Simulation summary

Compound  Case  Method  Remark  Molecular adsorption energy (negative if bound) [eV]
a-Al₂O₃ with a surface OH coverage of 7.2 per nm²  bis(ethylbenzene)molybdenum adsorbed on a full inhibitor layer of acetylacetone (enol) (bound by Hacac + OH* → C5H7O2* + H2O; 3.6 per nm²), less one molecule per cell,, in-plane cell area 1.11 nm²  optB88-vdW//r2SCAN+rVV10  not checked against measurements; crowded by its periodic images; one patch of a glass that a learned potential made; the slab has a lower form  -1.00